DFT results

We ran r2SCAN meta-GGA on an H atom (of a hydroxyl; nearest O at 0.985 and 1.94 Å; its O has Zn at 2.03 Å (which has 4 O), Zn at 2.04 Å (4 O), Zn at 2.14 Å (4 O)) at interstitial H (charge -1; as a hydroxyl; nearest metals Zn at 2.5 Å, Zn at 2.5 Å, Zn at 2.5 Å, Zn at 2.8 Å and Ga at 3.2 Å) in non-crystalline In–Ga–Zn oxide with [In]:[Ga]:[Zn] = 1:1:4 (remark: such values missed their lab check, which had only other elements; a learned potential made the glass; it may ionize in a larger cell; metals trap two of the electrons, and in HSE06 such forms are almost never as stable as charge +1) and found that its ²H quadrupolar coupling constant (C_Q) is 0.237 MHz and its quadrupolar asymmetry is 0.02.

When an H atom (neighbours In at 1.79 Å (which has 5 O), In at 2.31 Å (5 O); nearest O at 2.31 and 2.58 Å) at an O vacancy holding two H (charge 0; as two H on metals; the missing O was bonded to 4 In; nearest metals In at 1.9 Å, In at 2.1 Å, In at 2.4 Å, In at 2.6 Å and In at 3.4 Å) in amorphous indium zinc oxide with an atomic In:Zn ratio of 2:1 is calculated with r2SCAN meta-GGA (remark: such values missed their lab check, which had only other elements; a learned potential made the glass), the ²H quadrupolar coupling constant (C_Q) is 0.044 MHz and the quadrupolar asymmetry is 0.30.

When an H atom (neighbours Zn at 1.61 Å (which has 3 O), Zn at 1.87 Å (4 O); nearest O at 2.53 and 2.53 Å) at an O vacancy with one H 2.4 Å away (charge -1; as H on metal; the missing O was bonded to 2 In and 2 Zn; the metals nearest to the vacant site are In at 1.8 Å, Zn at 2.2 Å, In at 2.4 Å, Zn at 2.4 Å and Zn at 3.5 Å) in amorphous In-Zn oxide (In:Zn = 1:2) is calculated with LAK on r2SCAN geometries (remark: such values missed their lab check, which had only other elements; a learned potential made the glass; it may ionize in a larger cell; metals trap two of the electrons, and in HSE06 such forms are almost never as stable as charge +1), the ²H quadrupolar coupling constant (C_Q) is 0.062 MHz and the quadrupolar asymmetry is 0.24.

We ran HSE06 on r2SCAN geometries on an H atom (of a hydroxyl; nearest O at 0.970 and 1.96 Å; its O has Zn at 2.05 Å (which has 4 O), Zn at 2.15 Å (4 O), In at 2.30 Å (5 O)) at interstitial H (charge -1; as a hydroxyl; nearest metals Zn at 2.6 Å, Zn at 2.7 Å, Ga at 2.7 Å, In at 2.8 Å and Ga at 2.9 Å) in non-crystalline In–Ga–Zn oxide with [In]:[Ga]:[Zn] = 1:3:2 (remark: such values missed their lab check, which had only other elements; a learned potential made the glass; metals trap two of the electrons, and in HSE06 such forms are almost never as stable as charge +1) and found that its ²H quadrupolar coupling constant (C_Q) is 0.281 MHz and its quadrupolar asymmetry is 0.06.

When an H atom (of a hydroxyl; nearest O at 0.972 and 2.32 Å; its O has In at 2.21 Å (which has 6 O), In at 2.23 Å (6 O), In at 2.29 Å (6 O)) at interstitial H (charge +1; as a hydroxyl; nearest metals In at 2.6 Å, In at 2.6 Å, In at 2.6 Å, Ga at 2.7 Å and In at 2.8 Å) in non-crystalline In–Ga–Zn oxide with [In]:[Ga]:[Zn] = 3:1:1 is calculated with LAK on r2SCAN geometries (remark: such values missed their lab check, which had only other elements; a learned potential made the glass; includes a lasting rearrangement of the glass), the ²H quadrupolar coupling constant (C_Q) is 0.281 MHz and the quadrupolar asymmetry is 0.04.

We ran LAK on r2SCAN geometries on an H atom (neighbours In at 1.83 Å (which has 4 O); nearest O at 2.65 and 2.69 Å) at two interstitial H from a split H2 (charge 0; as one H on metal and a hydroxyl; the metals nearest to either H are In at 1.8 Å, Zn at 2.3 Å, Zn at 2.4 Å, In at 2.8 Å and In at 2.8 Å) in amorphous In-Zn oxide (In:Zn = 5:1) (remark: such values missed their lab check, which had only other elements; a learned potential made the glass) and found that its ²H quadrupolar coupling constant (C_Q) is 0.046 MHz and its quadrupolar asymmetry is 0.11.

When an H atom (of a hydroxyl; nearest O at 0.984 and 2.70 Å; its O has Zn at 2.04 Å (which has 5 O), Zn at 2.06 Å (4 O), In at 2.21 Å (5 O); H at 1.61 Å) at two interstitial H from a split H2 (charge 0; as one H on metal and a hydroxyl; the metals nearest to either H are Zn at 1.7 Å, In at 2.1 Å, Zn at 2.5 Å, Zn at 2.5 Å and In at 2.7 Å) in amorphous InGaZnO4 (cooled at 270 K/ps) is calculated with r2SCAN meta-GGA (remark: such values missed their lab check, which had only other elements; a learned potential made the glass), the ²H quadrupolar coupling constant (C_Q) is 0.243 MHz and the quadrupolar asymmetry is 0.04.

We ran HSE06 on r2SCAN geometries on an H atom (neighbours Ga at 1.72 Å (which has 4 O), Ga at 1.75 Å (4 O); nearest O at 2.48 and 2.54 Å) at an O vacancy holding one H (charge -1; as H on metal; the missing O was bonded to 1 In and 3 Ga; nearest metals Ga at 1.7 Å, Ga at 1.9 Å, Ga at 2.2 Å, In at 2.5 Å and Ga at 3.4 Å) in amorphous indium gallium oxide with an atomic In:Ga ratio of 1:2 (remark: such values missed their lab check, which had only other elements; a learned potential made the glass; it may ionize in a larger cell; metals trap two of the electrons, and in HSE06 such forms are almost never as stable as charge +1) and found that its ²H quadrupolar coupling constant (C_Q) is 0.086 MHz and its quadrupolar asymmetry is 0.04.